Crystal; Space group; System; Functional; Remark; Result
triclinic Sn4Ge2Si3C3; P1; -; optB86b-vdW; doubtful: it includes the strain energy of another functional's geometry; energy of mixing from Ge2SiC and Sn2SiC in the R3m structure 14.12 meV/atom
trigonal Sc2InGaO6; P-3m1; -3% uniaxial strain along [0001], other dimensions held; RS-DDH; -; calculated smallest direct gap 4.249 eV
monoclinic Ag2LiAsTe2Se2; C2; -; optB88-vdW; doubtful: it includes the strain energy of another functional's geometry; energy of mixing from Ag2LiAsSe4 and Ag2LiAsTe4 in the I-4 structure 7.345 meV/atom
TiAs; P-6m2; -3% biaxial strain in the (0001) plane, other dimensions held; PBEsol; -; lowest optical phonon at the zone centre (negative if imaginary) 274.5 cm⁻¹